DFT results

With r2SCAN ΔSCF on r2SCAN+rVV10 geometries, we obtain for a surface Si atom (bonded to 3 Si, and to F of the adsorbate; 1.3 Å below the adsorbate-free surface's top heavy atom) beside reacted F2 (split into 2 × F (on Si)) on chlorine-terminated silicon (111) with one chlorine atom on each outermost silicon atom (coverage 0.87 per nm²) (remark: other products may be lower) a Si 2p3/2 BE (vs. E_vac of the adsorbate-free surface, one-point calibration to experiment) of 105.81 eV, a ΔBE(Si 2p3/2) vs. the substrate peak of 0.75 eV, an initial-state term of ΔEB(Si 2p3/2) relative to the substrate line of 0.22 eV and a Si 2p3/2 XPS shift due to final-state effects, measured from the substrate's own peak of 0.53 eV. With HSE06 ΔSCF on r2SCAN+rVV10 geometries, we obtain for a surface Si atom (bonded to Cl, 2 Si and Ge; 3.4 Å below the adsorbate-free surface's top heavy atom) beside intact adsorbed RuO4 on Cl/Si0.5Ge0.5(100)-(2×1) with two Cl per dimer, one on each atom (coverage 0.82 per nm²) (remark: its lab check passed, but had no case like this; one random arrangement of the alloy; at best metastable, as a reacted form is lower; a bond of the surface opens) a Si 2p3/2 BE (vs. E_vac of the adsorbate-free surface, one-point calibration to experiment) of 106.24 eV and a ΔBE(Si 2p3/2) vs. the substrate peak of 0.81 eV. Calculations on a Si atom (bonded to O and 3 C) of intact adsorbed SiMe3(OH) on amorphous HfO2 with a surface OH density of 6.7 nm⁻² (coverage 0.84 per nm²) with r2SCAN ΔSCF on r2SCAN+rVV10 geometries (remark: its lab check passed, but had no case like this; one small patch, and a learned potential made the glass) yield a Si 2p3/2 BE (vs. E_vac of the adsorbate-free surface, one-point calibration to experiment) of 105.77 eV. Calculations on a Si atom (bonded to 2 H and 2 N, and to N of the surface) of intact adsorbed SiH2(NEt2)2 on pristine (0001) facet of β-phase Si3N4 (coverage 0.67 per nm²) with HSE06 ΔSCF on r2SCAN+rVV10 geometries (remark: its lab check passed, but had no case like this; the surface is metastable, as it has a lower form; partly dissociated, with a bond stretched by over 18%; at best metastable, as a reacted form is lower) yield a Si 2p3/2 BE (vs. E_vac of the adsorbate-free surface, one-point calibration to experiment) of 106.81 eV and a ΔBE(Si 2p3/2) vs. the substrate peak of 0.00 eV. Calculations on a surface Si atom (bonded to O and 2 C, and to Si of the adsorbate; 1.4 Å below the adsorbate-free surface's top heavy atom) beside reacted SiF2 (turned into CH3F2Si (with CH3 from the slab, on Si)) on α-cristobalite SiO2(101) with 2.4 OSiMe3 and 2.4 OH per nm² (coverage 0.61 per nm²) with PBEsol ΔSCF on r2SCAN+rVV10 geometries (remark: its lab check passed, but had no case like this; one of several forms of this termination; other products may be lower) yield a Si 2p3/2 BE (vs. E_vac of the adsorbate-free surface, one-point calibration to experiment) of 105.74 eV and a ΔBE(Si 2p3/2) vs. the substrate peak of -1.84 eV. Calculations on a surface Si atom (bonded to 2 Si and 4 Ti, and to Si of the adsorbate; 0.1 Å below the adsorbate-free surface's top heavy atom; one of 2 alike) beside reacted SiI4 (split into Si (on Si and Ti) and 4 × I (on Ti)) on bare TiSi2 (001) substrate (C54 phase) (coverage 0.64 per nm²) with RPBE ΔSCF on r2SCAN+rVV10 geometries (remark: its lab check passed, but had no case like this; the thin slab distorts; the surface is metastable, as it has a lower form; other products may be lower) yield an EB(Si 2p3/2) (EF = 0, calibrated to one experimental line) of 99.16 eV and a ΔBE(Si 2p3/2) vs. the substrate peak of 0.08 eV.